{"compound": "MgTe2O5", "space_group": "Pbcn, orthorhombic", "method": "r2SCAN shifted to the HSE06 gap", "onset of direct absorption at 1 per μm [eV]": 3.86, "calculated onset above band gap [eV]": 0.49, "onset of direct absorption at 10 per μm [eV]": 4.12, "direct absorption at 589 nm [per μm]": 0.00, "efficiency of an ideal solar cell 0.5 μm thick by direct absorption [%]": 0.5}
{"compound": "Ca3PdAs2", "space_group": "Pnma", "method": "HSE06", "calculated least direct gap [eV]": 0.68, "calculated band gap with spin-orbit coupling [eV]": 0.68}